Relaxed structures from a DFT study of S at the coincidence interface of Cu(111) with two sheets of 2H-MoS2

They can include metastable forms and reference structures, such as a clean host or a free molecule. Learned potentials proposed many of the starting structures, and made any amorphous part.

A periodic cell (Cu113Mo24S49), relaxed in r2SCAN+rVV10 with the first 31 atoms held:
186
Lattice="-10.0695 4.3602 0 1.2587 -10.9005 0 0 0 24.2559" pbc="T T T"
Cu -2.632 -4.004 0.628
Cu -3.869 -6.248 0.667
Cu -1.297 -6.196 0.668
Cu -5.198 -4.065 0.668
Cu -0.071 -3.953 0.667
Cu -3.957 -1.812 0.667
Cu -1.402 -1.752 0.668
Cu 1.121 -10.512 0.813
Cu -2.593 -8.385 0.753
Cu -0.075 -8.361 0.813
Cu -6.429 -6.229 0.761
Cu -7.684 -4.04 0.813
Cu -8.876 -1.82 0.761
Cu -6.446 -1.847 0.753
Cu -7.65 0.378 0.776
Cu -5.177 0.36 0.776
Cu -2.661 0.397 0.761
Cu -6.398 2.511 0.776
Cu -8.927 2.58 0.753
S -2.632 -4.004 22.599
S -2.005 -9.454 22.706
S -7.037 -7.277 22.706
S -3.888 -6.867 22.655
S -0.783 -6.52 22.654
S -8.926 -4.731 22.714
S -5.735 -4.347 22.654
S -7.665 -1.823 22.706
S -4.483 -1.485 22.655
S -1.378 -1.145 22.654
S -9.595 0.699 22.655
S -6.408 1.083 22.722
Cu -2.611 -6.875 2.724
Cu -3.889 -4.717 2.687
Cu -1.37 -4.693 2.689
Cu -5.158 -2.561 2.743
Cu -2.65 -2.532 2.701
Cu -0.142 -2.514 2.739
Cu -1.37 -9.064 2.806
Cu -7.689 -6.884 2.806
Cu -5.142 -6.887 2.755
Cu -0.107 -6.869 2.778
Cu -6.413 -4.727 2.78
Cu -7.673 -2.544 2.811
Cu -6.413 -0.37 2.785
Cu -3.9 -0.37 2.769
Cu -8.935 -0.339 2.765
Cu -1.401 -0.345 2.793
Cu -7.681 1.838 2.781
Cu -5.137 1.831 2.78
Cu -8.937 -4.706 2.853
Cu -3.888 -7.59 4.784
Cu -1.383 -7.582 4.806
Cu -7.681 -5.421 4.849
Cu -5.15 -5.412 4.789
Cu -2.634 -5.4 4.765
Cu -0.131 -5.399 4.81
Cu -6.414 -3.251 4.83
Cu -3.893 -3.251 4.799
Cu -1.391 -3.239 4.8
Cu -7.676 -1.061 4.821
Cu -5.151 -1.083 4.823
Cu -2.646 -1.083 4.832
Cu -0.14 -1.066 4.832
Cu -8.944 1.125 4.81
Cu -6.412 1.111 4.799
Cu -3.896 1.103 4.816
Cu -7.678 3.304 4.803
Cu -0.139 -9.785 4.859
Cu -8.945 -3.225 4.85
Cu -2.638 -8.309 6.826
Cu -6.43 -6.126 6.849
Cu -3.896 -6.104 6.817
Cu -7.68 0.406 6.846
Cu -6.425 2.586 6.809
Cu 1.106 -10.497 6.893
Cu -0.141 -8.299 6.876
Cu -1.387 -6.1 6.855
Cu -5.157 -3.951 6.882
Cu -7.691 -3.948 6.883
Cu -2.64 -3.941 6.898
Cu -0.135 -3.93 6.895
Cu -6.412 -1.783 6.877
Cu -3.899 -1.789 6.915
Cu -1.398 -1.779 6.924
Cu -8.94 -1.749 6.877
Cu -5.155 0.394 6.856
Cu -2.657 0.388 6.898
Cu -8.957 2.592 6.86
Cu -5.181 -6.825 8.807
Cu -2.625 -6.811 8.838
Cu -5.169 1.863 8.826
Cu -1.396 -9.045 8.896
Cu -7.706 -6.839 8.906
Cu -0.139 -6.815 8.907
Cu -8.964 -4.662 8.912
Cu -6.417 -4.666 8.914
Cu -3.892 -4.628 8.946
Cu -7.683 -2.478 8.908
Cu -8.946 -0.275 8.927
Cu -6.428 -0.301 8.891
Cu -7.714 1.877 8.853
Cu -1.383 -4.634 8.992
Cu -5.174 -2.488 8.978
Cu -2.657 -2.47 9.035
Cu -0.142 -2.461 8.996
Cu -3.93 -0.312 8.98
Cu -1.413 -0.308 8.991
S -3.917 -7.481 10.681
Cu -1.371 -7.554 10.907
Cu -6.436 -7.526 10.875
Cu -7.705 -5.359 10.91
Cu -8.954 -3.188 10.901
Cu -7.684 -1.006 10.914
Cu -6.447 1.175 10.863
Cu -0.183 -9.685 10.977
Cu -5.18 -5.408 10.966
Cu -2.595 -5.388 11.037
Cu -0.073 -5.364 11.004
Cu -6.474 -3.241 10.975
Cu -5.249 -1.024 11.017
Cu -0.129 -0.942 11.043
Cu -8.893 1.221 10.995
Cu -3.986 1.19 10.973
Cu -3.948 -3.231 11.067
Cu -1.368 -3.166 11.085
Cu -2.718 -0.965 11.08
S -0.487 -8.624 13.293
S -5.526 -6.391 13.309
S -2.382 -6.018 13.331
S -7.39 -3.864 13.272
S -9.33 -1.317 13.291
S -6.116 -0.975 13.303
S -8.065 1.56 13.3
S -4.855 1.881 13.333
S -9.944 4.081 13.315
S -4.234 -3.486 13.355
S -1.139 -3.148 13.368
S -2.976 -0.639 13.362
Mo -3.842 -7.153 14.872
Mo -0.697 -6.786 14.886
Mo -8.869 -4.966 14.879
Mo -5.73 -4.588 14.893
Mo -2.587 -4.236 14.939
Mo -7.623 -2.054 14.873
Mo -4.467 -1.692 14.933
Mo -1.319 -1.338 14.944
Mo -9.515 0.481 14.908
Mo -6.363 0.837 14.883
Mo -3.195 1.197 14.912
Mo -8.25 3.392 14.882
S -0.465 -8.595 16.447
S -5.517 -6.418 16.433
S -7.415 -3.861 16.433
S -9.297 -1.345 16.442
S -8.034 1.581 16.444
S -4.896 1.935 16.442
S -2.378 -6.082 16.454
S -4.279 -3.512 16.485
S -1.104 -3.157 16.495
S -6.175 -0.964 16.451
S -3 -0.598 16.494
S -9.902 4.138 16.457
S -3.91 -6.935 19.522
S -0.729 -6.571 19.524
S -5.8 -4.378 19.524
S -2.631 -4.011 19.476
S -4.524 -1.44 19.523
S -1.363 -1.083 19.524
S -9.527 0.703 19.523
S -2.005 -9.446 19.552
S -7.045 -7.291 19.552
S -8.924 -4.737 19.566
S -7.652 -1.834 19.553
S -6.407 1.077 19.559
Mo -2.429 -5.821 21.044
Mo -4.302 -3.278 21.043
Mo -1.163 -2.927 21.044
Mo -3.686 -8.727 21.109
Mo -0.539 -8.365 21.115
Mo -8.714 -6.558 21.115
Mo -5.572 -6.186 21.088
Mo -7.451 -3.642 21.115
Mo -9.345 -1.107 21.088
Mo -6.191 -0.735 21.11
Mo -3.046 -0.372 21.087
Mo -8.086 1.798 21.109

A periodic cell (Cu113Mo24S49), relaxed in r2SCAN+rVV10 with the first 31 atoms held:
186
Lattice="-10.0695 4.3602 0 1.2587 -10.9005 0 0 0 24.2559" pbc="T T T"
Cu -2.632 -4.004 0.628
Cu -3.869 -6.248 0.667
Cu -1.297 -6.196 0.668
Cu -5.198 -4.065 0.668
Cu -0.071 -3.953 0.667
Cu -3.957 -1.812 0.667
Cu -1.402 -1.752 0.668
Cu 1.121 -10.512 0.813
Cu -2.593 -8.385 0.753
Cu -0.075 -8.361 0.813
Cu -6.429 -6.229 0.761
Cu -7.684 -4.04 0.813
Cu -8.876 -1.82 0.761
Cu -6.446 -1.847 0.753
Cu -7.65 0.378 0.776
Cu -5.177 0.36 0.776
Cu -2.661 0.397 0.761
Cu -6.398 2.511 0.776
Cu -8.927 2.58 0.753
S -2.632 -4.004 22.599
S -2.005 -9.454 22.706
S -7.037 -7.277 22.706
S -3.888 -6.867 22.655
S -0.783 -6.52 22.654
S -8.926 -4.731 22.714
S -5.735 -4.347 22.654
S -7.665 -1.823 22.706
S -4.483 -1.485 22.655
S -1.378 -1.145 22.654
S -9.595 0.699 22.655
S -6.408 1.083 22.722
Cu -2.634 -6.91 2.73
Cu -3.913 -4.747 2.692
Cu -1.395 -4.732 2.684
Cu -5.181 -2.585 2.743
Cu -2.678 -2.564 2.687
Cu -0.165 -2.545 2.724
Cu -1.391 -9.1 2.805
Cu -7.706 -6.914 2.81
Cu -5.16 -6.914 2.77
Cu -0.128 -6.911 2.777
Cu -6.428 -4.758 2.796
Cu -8.953 -4.748 2.848
Cu -7.692 -2.576 2.809
Cu -8.959 -0.369 2.756
Cu -6.438 -0.39 2.784
Cu -3.927 -0.394 2.765
Cu -1.426 -0.383 2.781
Cu -7.701 1.817 2.781
Cu -5.161 1.806 2.789
Cu -0.176 -9.862 4.846
Cu -1.426 -7.658 4.809
Cu -3.929 -7.642 4.814
Cu -5.186 -5.469 4.83
Cu -2.687 -5.468 4.773
Cu -0.176 -5.475 4.787
Cu -8.979 -3.305 4.84
Cu -6.454 -3.304 4.844
Cu -3.945 -3.311 4.801
Cu -1.444 -3.307 4.762
Cu -7.72 -1.119 4.811
Cu -5.206 -1.131 4.82
Cu -2.705 -1.145 4.805
Cu -0.182 -1.133 4.811
Cu -8.988 1.066 4.786
Cu -6.461 1.067 4.815
Cu -3.946 1.052 4.823
Cu -7.71 3.255 4.821
Cu -7.712 -5.484 4.861
Cu -1.468 -6.214 6.836
Cu -0.209 -4.034 6.819
Cu -8.994 -1.866 6.839
Cu -1.48 -1.875 6.846
Cu -7.747 0.322 6.837
Cu -9.009 2.505 6.835
Cu 1.062 -10.6 6.879
Cu -2.713 -8.394 6.862
Cu -0.196 -8.42 6.862
Cu -6.473 -6.208 6.9
Cu -3.968 -6.198 6.889
Cu -7.737 -4.047 6.903
Cu -5.229 -4.034 6.93
Cu -2.728 -4.037 6.882
Cu -6.484 -1.865 6.89
Cu -3.989 -1.876 6.899
Cu -5.236 0.319 6.87
Cu -2.734 0.297 6.87
Cu -6.481 2.522 6.856
Cu -0.217 -6.988 8.828
Cu -9.024 -0.404 8.834
Cu 1.053 -9.159 8.92
Cu -1.496 -9.146 8.891
Cu -7.754 -6.957 8.905
Cu -2.764 -6.953 8.919
Cu -1.507 -4.746 8.89
Cu -7.752 -2.617 8.935
Cu -0.234 -2.569 8.855
Cu -6.54 -0.431 8.919
Cu -4.032 -0.437 8.945
Cu -1.507 -0.431 8.894
Cu -7.774 1.769 8.855
Cu -5.266 1.759 8.895
Cu -5.245 -6.96 8.956
Cu -6.499 -4.789 9.006
Cu -4.003 -4.769 9.018
Cu -5.271 -2.6 9.018
Cu -2.757 -2.594 8.983
S -0.293 -5.574 10.703
Cu -0.252 -9.88 10.885
Cu -1.487 -7.722 10.915
Cu -9.075 -3.383 10.942
Cu -0.23 -1.134 10.883
Cu -6.57 1.021 10.889
Cu -4.037 1.039 10.919
Cu -9.05 1.061 10.853
Cu -7.776 3.152 10.942
Cu -3.975 -7.739 10.981
Cu -7.803 -5.57 11.001
Cu -2.733 -5.499 11.05
Cu -1.488 -3.231 11.015
Cu -7.881 -1.141 10.969
Cu -5.375 -1.12 11.041
Cu -2.792 -1.091 11.01
Cu -5.251 -5.572 11.071
Cu -6.598 -3.356 11.066
Cu -4.033 -3.301 11.084
S -3.381 -8.555 13.277
S -0.202 -8.188 13.259
S -8.373 -6.37 13.274
S -5.25 -5.987 13.35
S -0.873 -2.803 13.306
S -8.939 -0.95 13.348
S -5.843 -0.614 13.327
S -2.736 -0.258 13.279
S -7.76 1.983 13.281
S -2.158 -5.651 13.351
S -7.087 -3.474 13.35
S -3.998 -3.14 13.375
Mo -1.678 -9.3 14.848
Mo -6.718 -7.111 14.886
Mo -3.582 -6.76 14.91
Mo -0.421 -6.387 14.87
Mo -8.606 -4.567 14.878
Mo -2.322 -3.853 14.934
Mo -7.319 -1.674 14.93
Mo -4.187 -1.31 14.921
Mo -1.048 -0.948 14.86
Mo -9.225 0.877 14.877
Mo -6.084 1.237 14.873
Mo -5.458 -4.211 14.956
S -3.349 -8.596 16.429
S -0.228 -8.208 16.413
S -8.408 -6.389 16.426
S -0.827 -2.745 16.443
S -9.033 -0.937 16.447
S -2.703 -0.195 16.427
S -7.764 1.964 16.432
S -5.261 -6.053 16.48
S -2.095 -5.686 16.461
S -7.165 -3.496 16.484
S -3.984 -3.112 16.502
S -5.864 -0.557 16.467
S -3.903 -6.929 19.523
S -0.723 -6.565 19.525
S -5.793 -4.37 19.526
S -2.623 -4.005 19.477
S -4.518 -1.433 19.524
S -1.358 -1.077 19.525
S -9.523 0.712 19.523
S -1.999 -9.44 19.553
S -7.041 -7.284 19.552
S -8.92 -4.73 19.566
S -7.646 -1.826 19.552
S -6.402 1.085 19.56
Mo -2.424 -5.817 21.045
Mo -4.298 -3.273 21.044
Mo -1.159 -2.922 21.045
Mo -3.682 -8.722 21.109
Mo -0.535 -8.361 21.116
Mo -8.711 -6.552 21.115
Mo -5.568 -6.182 21.087
Mo -7.449 -3.637 21.114
Mo -9.34 -1.101 21.088
Mo -6.188 -0.73 21.11
Mo -3.043 -0.368 21.088
Mo -8.083 1.803 21.11

A periodic cell (Cu113Mo24S49), relaxed in r2SCAN+rVV10 with the first 31 atoms held:
186
Lattice="-10.0695 4.3602 0 1.2587 -10.9005 0 0 0 24.2559" pbc="T T T"
Cu -2.632 -4.004 0.628
Cu -3.869 -6.248 0.667
Cu -1.297 -6.196 0.668
Cu -5.198 -4.065 0.668
Cu -0.071 -3.953 0.667
Cu -3.957 -1.812 0.667
Cu -1.402 -1.752 0.668
Cu 1.121 -10.512 0.813
Cu -2.593 -8.385 0.753
Cu -0.075 -8.361 0.813
Cu -6.429 -6.229 0.761
Cu -7.684 -4.04 0.813
Cu -8.876 -1.82 0.761
Cu -6.446 -1.847 0.753
Cu -7.65 0.378 0.776
Cu -5.177 0.36 0.776
Cu -2.661 0.397 0.761
Cu -6.398 2.511 0.776
Cu -8.927 2.58 0.753
S -2.632 -4.004 22.599
S -2.005 -9.454 22.706
S -7.037 -7.277 22.706
S -3.888 -6.867 22.655
S -0.783 -6.52 22.654
S -8.926 -4.731 22.714
S -5.735 -4.347 22.654
S -7.665 -1.823 22.706
S -4.483 -1.485 22.655
S -1.378 -1.145 22.654
S -9.595 0.699 22.655
S -6.408 1.083 22.722
Cu -2.604 -6.901 2.737
Cu -3.879 -4.747 2.698
Cu -1.368 -4.725 2.699
Cu -5.148 -2.588 2.73
Cu -2.643 -2.556 2.696
Cu -0.141 -2.541 2.738
Cu -1.36 -9.085 2.811
Cu -7.681 -6.913 2.81
Cu -5.134 -6.916 2.765
Cu -0.097 -6.9 2.788
Cu -6.397 -4.759 2.788
Cu -7.662 -2.572 2.806
Cu -8.935 -0.363 2.761
Cu -6.41 -0.391 2.779
Cu -3.893 -0.389 2.76
Cu -1.392 -0.368 2.787
Cu -7.678 1.817 2.78
Cu -5.131 1.81 2.781
Cu -8.92 -4.738 2.854
Cu -3.869 -7.637 4.806
Cu -1.362 -7.63 4.83
Cu -5.124 -5.475 4.822
Cu -2.623 -5.458 4.801
Cu -0.123 -5.454 4.818
Cu -6.39 -3.311 4.822
Cu -3.88 -3.305 4.793
Cu -1.387 -3.293 4.8
Cu -7.674 -1.114 4.807
Cu -5.136 -1.133 4.792
Cu -2.633 -1.125 4.815
Cu -0.131 -1.115 4.828
Cu -8.945 1.077 4.805
Cu -6.406 1.075 4.793
Cu -3.878 1.068 4.816
Cu -7.663 3.256 4.816
Cu -0.112 -9.832 4.858
Cu -7.653 -5.48 4.858
Cu -8.92 -3.285 4.855
Cu -6.395 -1.895 6.817
Cu -5.115 0.349 6.807
Cu -7.696 0.354 6.812
Cu -6.396 2.551 6.832
Cu 1.141 -10.571 6.891
Cu -2.615 -8.364 6.867
Cu -0.112 -8.378 6.894
Cu -6.393 -6.203 6.889
Cu -3.867 -6.19 6.899
Cu -1.376 -6.186 6.906
Cu -7.656 -4.032 6.894
Cu -5.122 -4.037 6.906
Cu -2.622 -4.027 6.918
Cu -0.128 -4.016 6.9
Cu -3.863 -1.877 6.876
Cu -1.376 -1.855 6.899
Cu -8.95 -1.843 6.876
Cu -2.633 0.325 6.888
Cu -8.936 2.521 6.862
S -6.393 -0.438 8.637
Cu -1.377 -9.112 8.922
Cu -7.664 -6.938 8.915
Cu -5.117 -6.945 8.935
Cu -8.92 -4.756 8.917
Cu -7.663 -2.583 8.928
Cu -3.903 -0.409 8.942
Cu -1.392 -0.408 8.944
Cu -7.681 1.815 8.869
Cu -5.122 1.818 8.874
Cu -2.607 -6.928 8.983
Cu -0.106 -6.91 8.951
Cu -6.381 -4.768 8.958
Cu -3.872 -4.769 9.019
Cu -1.367 -4.738 9.018
Cu -5.141 -2.607 8.995
Cu -2.646 -2.579 9.007
Cu -0.12 -2.564 8.976
Cu -8.94 -0.365 8.954
Cu -6.398 1.031 10.837
Cu -0.11 -9.831 10.926
Cu -7.669 -5.514 10.934
Cu -8.902 -3.31 10.931
Cu -3.901 1.041 10.934
Cu -7.641 3.207 10.911
Cu -3.855 -7.748 10.995
Cu -1.312 -7.689 11.005
Cu -5.15 -5.567 11.041
Cu -0.046 -5.452 11.038
Cu -6.456 -3.347 11.017
Cu -7.667 -1.116 10.982
Cu -2.681 -1.084 11.025
Cu -0.117 -1.073 10.99
Cu -8.875 1.115 11.002
Cu -2.591 -5.521 11.08
Cu -3.937 -3.326 11.075
Cu -1.365 -3.253 11.073
Cu -5.195 -1.142 11.065
S -3.69 -8.677 13.278
S -0.568 -8.332 13.271
S -8.723 -6.56 13.265
S -5.552 -6.139 13.31
S -7.443 -3.622 13.27
S -9.403 -1.088 13.309
S -6.19 -0.733 13.271
S -3.037 -0.395 13.298
S -8.123 1.812 13.275
S -2.444 -5.781 13.36
S -4.282 -3.277 13.352
S -1.193 -2.934 13.351
Mo -6.418 1.093 14.844
Mo -2.01 -9.446 14.86
Mo -7.044 -7.256 14.865
Mo -3.901 -6.89 14.906
Mo -0.764 -6.541 14.907
Mo -8.937 -4.72 14.852
Mo -5.786 -4.348 14.9
Mo -7.678 -1.81 14.861
Mo -4.526 -1.45 14.891
Mo -1.373 -1.092 14.895
Mo -9.57 0.727 14.897
Mo -2.639 -3.994 14.951
S -3.693 -8.735 16.421
S -0.539 -8.378 16.426
S -8.711 -6.521 16.423
S -5.593 -6.172 16.448
S -7.488 -3.623 16.422
S -9.344 -1.095 16.444
S -6.219 -0.711 16.419
S -3.056 -0.35 16.437
S -8.079 1.827 16.42
S -2.432 -5.828 16.488
S -4.338 -3.25 16.477
S -1.152 -2.89 16.479
S -3.912 -6.93 19.521
S -0.73 -6.566 19.523
S -5.801 -4.371 19.524
S -2.632 -4.004 19.475
S -4.525 -1.434 19.521
S -1.365 -1.077 19.523
S -9.529 0.71 19.521
S -2.007 -9.441 19.552
S -7.048 -7.285 19.552
S -8.925 -4.731 19.565
S -7.652 -1.828 19.552
S -6.408 1.082 19.558
Mo -2.429 -5.817 21.043
Mo -4.303 -3.273 21.043
Mo -1.164 -2.923 21.043
Mo -3.686 -8.724 21.109
Mo -0.538 -8.362 21.114
Mo -8.716 -6.553 21.114
Mo -5.573 -6.183 21.087
Mo -7.452 -3.639 21.115
Mo -9.345 -1.103 21.087
Mo -6.191 -0.732 21.109
Mo -3.047 -0.369 21.087
Mo -8.088 1.801 21.109

A periodic cell (Cu114Mo24S49), relaxed in r2SCAN+rVV10 with the first 31 atoms held:
187
Lattice="-10.0695 4.3602 0 1.2587 -10.9005 0 0 0 24.2559" pbc="T T T"
Cu -2.632 -4.004 0.628
Cu -3.869 -6.248 0.667
Cu -1.297 -6.196 0.668
Cu -5.198 -4.065 0.668
Cu -0.071 -3.953 0.667
Cu -3.957 -1.812 0.667
Cu -1.402 -1.752 0.668
Cu 1.121 -10.512 0.813
Cu -2.593 -8.385 0.753
Cu -0.075 -8.361 0.813
Cu -6.429 -6.229 0.761
Cu -7.684 -4.04 0.813
Cu -8.876 -1.82 0.761
Cu -6.446 -1.847 0.753
Cu -7.65 0.378 0.776
Cu -5.177 0.36 0.776
Cu -2.661 0.397 0.761
Cu -6.398 2.511 0.776
Cu -8.927 2.58 0.753
S -2.632 -4.004 22.599
S -2.005 -9.454 22.706
S -7.037 -7.277 22.706
S -3.888 -6.867 22.655
S -0.783 -6.52 22.654
S -8.926 -4.731 22.714
S -5.735 -4.347 22.654
S -7.665 -1.823 22.706
S -4.483 -1.485 22.655
S -1.378 -1.145 22.654
S -9.595 0.699 22.655
S -6.408 1.083 22.722
Cu -2.598 -6.895 2.729
Cu -3.872 -4.74 2.689
Cu -1.36 -4.721 2.698
Cu -5.141 -2.583 2.735
Cu -2.637 -2.555 2.696
Cu -0.133 -2.539 2.729
Cu -1.357 -9.08 2.806
Cu -7.675 -6.907 2.799
Cu -5.127 -6.911 2.754
Cu -0.096 -6.896 2.786
Cu -6.392 -4.753 2.774
Cu -8.922 -4.731 2.844
Cu -7.658 -2.569 2.808
Cu -8.928 -0.366 2.76
Cu -6.405 -0.394 2.777
Cu -3.89 -0.385 2.76
Cu -1.39 -0.368 2.78
Cu -7.673 1.816 2.775
Cu -5.128 1.811 2.776
Cu -0.114 -9.827 4.842
Cu -3.862 -7.631 4.786
Cu -1.36 -7.622 4.824
Cu -7.649 -5.468 4.828
Cu -5.111 -5.464 4.792
Cu -0.106 -5.452 4.818
Cu -2.607 -5.45 4.795
Cu -8.916 -3.278 4.847
Cu -6.376 -3.306 4.812
Cu -3.859 -3.299 4.795
Cu -1.365 -3.288 4.793
Cu -7.658 -1.115 4.815
Cu -5.129 -1.126 4.799
Cu -2.627 -1.121 4.809
Cu -0.119 -1.113 4.808
Cu -8.929 1.072 4.792
Cu -6.397 1.066 4.784
Cu -3.879 1.075 4.811
Cu -7.652 3.256 4.796
Cu 1.146 -10.56 6.85
Cu -6.383 -6.199 6.828
Cu -6.372 -1.871 6.841
Cu -7.652 0.325 6.824
Cu -5.13 0.329 6.824
Cu -8.925 2.516 6.825
Cu -6.373 2.516 6.799
Cu -2.606 -8.351 6.852
Cu -0.106 -8.358 6.875
Cu -3.838 -6.181 6.861
Cu -1.346 -6.172 6.907
Cu -7.637 -4.023 6.859
Cu -5.098 -4.036 6.871
Cu -2.595 -4.014 6.922
Cu -0.102 -4.018 6.887
Cu -3.864 -1.86 6.88
Cu -8.906 -1.833 6.885
Cu -1.373 -1.849 6.875
Cu -2.633 0.347 6.864
Cu -5.078 -6.897 8.798
Cu -6.376 -0.433 8.829
Cu -7.657 1.755 8.785
Cu -5.076 1.771 8.83
Cu -1.351 -9.081 8.907
Cu -7.676 -6.927 8.851
Cu -6.358 -4.755 8.887
Cu -8.926 -4.73 8.866
Cu -7.631 -2.579 8.893
Cu -5.114 -2.612 8.929
Cu -0.115 -2.577 8.923
Cu -8.898 -0.372 8.94
Cu -3.885 -0.419 8.901
Cu -1.405 -0.383 8.887
Cu -2.571 -6.918 8.976
Cu -0.076 -6.893 8.961
Cu -3.831 -4.762 9.012
Cu -1.331 -4.737 9.037
Cu -2.62 -2.58 9.02
S -7.075 2.963 10.643
Cu -7.705 -5.405 10.806
Cu -0.231 -1.087 10.847
Cu -6.268 0.902 10.844
Cu -0.085 -9.837 10.91
Cu -8.861 -3.269 10.939
Cu -5.152 -1.189 10.928
Cu -7.61 -1.118 10.903
Cu -3.812 0.995 10.89
Cu -3.625 -7.754 11.049
Cu -1.224 -7.684 11.036
Cu -5.138 -5.541 11.017
Cu -6.405 -3.34 10.957
Cu -2.685 -1.124 11.042
Cu -8.854 1.142 10.978
Cu -2.546 -5.513 11.11
Cu 0.006 -5.425 11.085
Cu -3.907 -3.353 11.095
Cu -1.334 -3.269 11.105
Cu -7.139 -7.238 12.239
S -7.53 -3.596 13.345
S 1.175 -10.852 13.367
S -3.738 -8.667 13.386
S -0.641 -8.303 13.359
S -5.549 -6.062 13.394
S -2.496 -5.764 13.428
S 0.597 -5.442 13.394
S -4.348 -3.248 13.405
S -1.258 -2.922 13.421
S -6.262 -0.723 13.353
S -3.123 -0.374 13.36
S -8.21 1.703 13.398
Mo -2.074 -9.43 14.946
Mo -7.112 -7.248 14.95
Mo -9.015 -4.679 14.947
Mo -7.749 -1.796 14.946
Mo -6.474 1.098 14.943
Mo -3.95 -6.872 14.992
Mo -0.832 -6.524 14.992
Mo -5.855 -4.313 14.97
Mo -2.71 -3.977 15.019
Mo 0.413 -3.64 14.999
Mo -4.594 -1.434 14.961
Mo -1.466 -1.082 14.976
S -3.753 -8.716 16.515
S -0.614 -8.355 16.522
S -8.781 -6.509 16.495
S -5.662 -6.151 16.513
S -7.549 -3.603 16.51
S -4.404 -3.231 16.547
S -9.412 -1.093 16.541
S -6.28 -0.705 16.506
S -3.134 -0.338 16.52
S -8.15 1.843 16.505
S -2.499 -5.803 16.569
S -1.239 -2.874 16.564
S -3.914 -6.929 19.526
S -0.733 -6.565 19.528
S -5.803 -4.371 19.527
S -2.635 -4.004 19.48
S -4.527 -1.434 19.525
S -1.368 -1.076 19.527
S -9.531 0.71 19.524
S -2.009 -9.441 19.556
S -7.05 -7.285 19.556
S -8.928 -4.731 19.568
S -7.654 -1.828 19.556
S -6.41 1.083 19.562
Mo -2.431 -5.817 21.046
Mo -4.305 -3.273 21.046
Mo -1.164 -2.922 21.045
Mo -3.688 -8.723 21.112
Mo -0.54 -8.362 21.116
Mo -8.717 -6.553 21.117
Mo -5.574 -6.181 21.09
Mo -7.453 -3.639 21.116
Mo -9.346 -1.102 21.089
Mo -6.192 -0.731 21.111
Mo -3.049 -0.369 21.089
Mo -8.09 1.801 21.111
